Simulation summary

| compound | symmetry | system | functional | remark | highest phonon wavenumber at q = 0 (without LO–TO splitting) [cm-1] |
|---|---|---|---|---|---|
| C4H5BrN2O | P-1 | under 2 GPa pressure | PET-OMat-S+D3(BJ) (machine-learned potential) | without LO-TO splitting | 3539 |
| Cr3Sn | Pm-3n | - | PBEsol | without LO-TO splitting | 300 |
| FeLuSi | I4/mmm | - | PET-OMat-S (machine-learned potential) | without LO-TO splitting | 378 |
| AuGaHg2Te4 | I-4 | - | PBEsol | without LO-TO splitting | 196 |